DFT results

InGaZnO4 quenched into the amorphous state at 270 K ps⁻¹, O atom (bonded to 1 In, 2 Ga and 1 Zn; 2.98 Å from the defect) at an O vacancy holding one H (charge -1; as H on metal; the missing O was bonded to 2 In and 1 Ga; nearest metals In at 1.8 Å, Ga at 2.1 Å, In at 2.4 Å, In at 3.5 Å and Ga at 3.5 Å); LAK on r2SCAN geometries (remark: such values missed their lab check; a learned potential made the glass; it may ionize in a larger cell; metals trap two of the electrons, and in HSE06 such forms are almost never as stable as charge +1); ¹⁷O quadrupole coupling constant (C_Q) 2.75 MHz